compound, system, method, Wiberg bond order from Ni to the ligand's ring N, Wiberg bond order from Ni to water
[Ni(CHN4)(H2O)5]+ in aqueous media, "octahedral, triplet, ligand bound by 1 ring N; ligand, in any protonation state: tetrazolate", ωB97M-V/SMD//B3LYP-D4 with no outer waters, 0.25, 0.16